[Zr(C6H5O)(OH)(H2O)6]²⁺(aq), dodecahedral, singlet, ligand bound by 1 phenolic O; ligand, in any protonation state: phenolate by ωB97M-V/SMD//B3LYP-D4 with no outer waters -> intrinsic atomic orbital charge on Zr 1.76 e, intrinsic atomic orbital charge on the phenolate ligand -0.47 e, mean intrinsic atomic orbital charge per water ligand 0.19 e, intrinsic atomic orbital charge on the hydroxide ligand -0.43 e, intrinsic atomic orbital charge on the most positive H 0.444 e